Q: What does r2SCAN+rVV10 give for Ta(110) deposited on TiSi(110)?
A: The film–substrate separation is 1.71 Å.

Q: What does r2SCAN+rVV10 give for F-43m ScNiSb(110) on Pnma LaGaO3(001)?
A: The ideal work of separation is 1.85 J/m^2, the smallest cross-interface atomic separation is 1.96 Å and the interfacial dipole is 0.53 eV.

Task: estimate the r2SCAN with HSE06 band edges result for crystalline Mg3Mo on amorphous ZrO2 (remark: a learned potential made the glass; doubtful).
Answer: hole barrier height 4.291 eV

Task: estimate the r2SCAN+rVV10 result for the cubic MgPd(110)/cubic ScB12(110) interface.
Answer: ideal work of separation 2.84 J/m^2, smallest cross-interface atomic separation 2.17 Å and contact potential difference Φ(film) − Φ(substrate) -0.95 eV

Q: What does hybrid DFT (HSE06) give for oxygen at an interfacial interstitial position in the WSi2(110)/Si(001) contact (impurity sheet density 1.12×10¹⁴ cm⁻²) (remark: another sort of site lies lower; an idealized interface; the same calculation in r2SCAN failed its lab check)?
A: The energy of an interstitial in bulk Si relative to the main interface site is 0.67 eV, the interstitial site energy at the interface, referenced to the main interface site is 0.00 eV and the ΔE (interstitial in WSi2 interior minus main interface site) is 4.48 eV.

Task: estimate the a dielectric-dependent hybrid + spin-orbit coupling result for PbHfO3/BaHfxSn1−xO3 (x = 0.5), (001) orientation, at the in-plane lattice constant of LaInO3 (remark: this method failed a lab check: barrier for electrons).
Answer: CBM of the second layer relative to the first layer 2.007 eV

Q: What does DFT (r2SCAN) give for TiH2 on β-Ga2O3(010)?
A: The interfacial energy γ is 1.17 J/m^2.

Task: estimate the DFT (r2SCAN) result for Si0.9Y0.1O1.95 deposited on 1L WS2 (remark: a learned potential made the glass; this method failed its lab check).
Answer: insulator density 2.461 g/cm3 and high-frequency dielectric constant of the insulator 2.251